Computed values

With DFT-r2SCAN, we obtain for Tl₂WO₄ (space group P-3m1) a density ρ of 7.79 g/cm^3, a decomposition energy (negative if stable) of 10 meV per atom and a cohesive energy of the solid of 5.11 eV atom⁻¹. In the lab, Tl2WO4 (hexagonal) shows a density of 7.854 g/cm³.

Calculations on NaNO3 (space group R3m) with DFT-PBE yield a density ρ of 2.17 g/cm^3, a decomposition energy (negative if stable) of 35 meV per atom and a cohesive energy of the solid of 4.06 eV atom⁻¹. Experimentally, NaNO3 (R-3c) has a cohesive energy of 1795.4 kJ/mol (298 K). Experimentally, NaNO3 (nitratite, R-3c) has a density of 2.29 g/cm³.

With DFT-r2SCAN, we obtain for KRhTe2 (space group R3m) a density ρ of 5.83 g/cm^3.

With DFT-r2SCAN, we obtain for ThAu₂Ge₂ (space group I4/mmm) a density ρ of 12.54 g/cm^3, a cohesive energy of the solid of 4.58 eV atom⁻¹ and a DOS at E_F of 0.31 per eV per atom.

Calculations on GdHfF₇ (space group P2₁) with DFT-r2SCAN yield a density ρ of 5.46 g/cm^3, a decomposition energy (negative if stable) of 13 meV per atom and a cohesive energy of the solid of 6.05 eV atom⁻¹.

Calculations on SrCd₂Si₂ (space group I4/mmm) with DFT-r2SCAN yield a density ρ of 5.43 g/cm^3, a decomposition energy (negative if stable) of 32 meV per atom, a cohesive energy of the solid of 2.91 eV atom⁻¹ and a DOS at E_F of 0.17 per eV per atom.

With DFT-r2SCAN, we obtain for LiFeO₂ (space group Pnnm) a density ρ of 4.58 g/cm^3 and a cohesive energy of the solid of 4.82 eV atom⁻¹. Experiment gives LiFeO2 (cubic, Fm-3m) a density of 4.368 g/cm³ (single crystal).

Calculations on Bi₂TiO₄Cl₂ (space group I4/mmm) with HSE06+D3 yield a density ρ of 6.82 g/cm^3.